Computed values

At the r²SCAN+rVV10 level, the reaction SiH2(g) → SiH2* (addition to dangling bonds; the Si atom bridges the two sites) at neighbouring atoms of two dimers in one row (bare Si and bare Si) on clean Si(001)-2×1 (2.36 nm² cell) (remark: a structure isn't fully relaxed; one of the step's bonds has already formed) shows a zero-point correction to the adsorption energy before reaction of 0.16 eV.